{"compound": "KYMo2O8", "space_group": "P422", "method": "r²SCAN", "incompressibility [GPa]": 85}
{"compound": "Cr6PtSi", "space_group": "#200", "method": "r²SCAN", "incompressibility [GPa]": 114}
{"compound": "As2Cs2Si", "space_group": "#72", "method": "r²SCAN", "incompressibility [GPa]": 18}
{"compound": "LuIr8", "space_group": "I4/mmm", "method": "GGA-PBE", "incompressibility [GPa]": 272}
{"compound": "Cs2CdFe(CN)6", "space_group": "Fm-3m", "method": "r2SCAN+rVV10", "incompressibility [GPa]": 57}
{"compound": "CrLa2N6Re", "space_group": "#225", "system": "no spin", "method": "r²SCAN", "incompressibility [GPa]": 249}
{"compound": "As6Ir7Sc4", "space_group": "#229", "method": "r²SCAN", "incompressibility [GPa]": 187}
{"compound": "FNbO2", "space_group": "#156", "experiment": "FNbO2 (Pm-3m): bulk modulus 24.8 GPa", "method": "r²SCAN", "incompressibility [GPa]": 87}
{"compound": "BaRh4B4", "space_group": "P42/n", "method": "GGA-PBE", "incompressibility [GPa]": 179}
{"compound": "Al3NO3", "space_group": "#166", "method": "r²SCAN", "incompressibility [GPa]": 234}
{"compound": "As2Cs2Ni", "space_group": "#63", "method": "r2SCAN+rVV10", "incompressibility [GPa]": 23}
{"compound": "NdOs3Si3Y", "space_group": "#129", "system": "no spin", "method": "r²SCAN", "incompressibility [GPa]": 130}
{"compound": "F3Tl", "space_group": "#221", "method": "r²SCAN", "incompressibility [GPa]": 81}
{"compound": "Ca2Ni4P3Si", "space_group": "#99", "method": "r²SCAN", "incompressibility [GPa]": 123}
{"compound": "Cl6Cu2Pt", "space_group": "#12", "method": "r2SCAN+rVV10", "incompressibility [GPa]": 23}
{"compound": "Be2EuN2", "space_group": "#140", "method": "r²SCAN", "incompressibility [GPa]": 119}
{"compound": "LuRh3In2", "space_group": "P-3m1", "method": "r²SCAN", "incompressibility [GPa]": 159}
{"compound": "spinel CdSe4Y2", "method": "r²SCAN", "incompressibility [GPa]": 57}
{"compound": "B6CrV2", "space_group": "#191", "method": "r²SCAN", "incompressibility [GPa]": 273}
{"compound": "LiSiTh", "space_group": "#139", "system": "no spin", "method": "r²SCAN", "incompressibility [GPa]": 41}
{"compound": "LiO2", "space_group": "#166", "method": "r2SCAN+rVV10", "incompressibility [GPa]": 66}
{"compound": "La2HgSb4", "space_group": "P-4m2", "method": "r²SCAN", "incompressibility [GPa]": 57}
{"compound": "Cl3TlV", "space_group": "#221", "method": "r2SCAN+U", "incompressibility [GPa]": 41}
{"compound": "L10 NiZn", "space_group": "#123", "method": "GGA-PBE", "incompressibility [GPa]": 149}